crystal  method  remark  activation enthalpy at 298 K (one step, from separated reactants) [kJ/mol]  Gibbs energy of activation at 298 K and 1 bar (one step, from separated reactants) [kJ/mol]  Gibbs energy of activation at 500 K and 1 bar (one step, from separated reactants) [kJ/mol]  Gibbs energy of activation at 700 K and 1 bar (one step, from separated reactants) [kJ/mol]
gas-phase reaction Si(OtBu)4 + NH3 → Si(NH2)(OtBu)3 + tBuOH  ωB97M-V//PBE0-D3(BJ)  not checked against measurements; the barrier from the reactants' complex may be much higher  164.3  211  242  272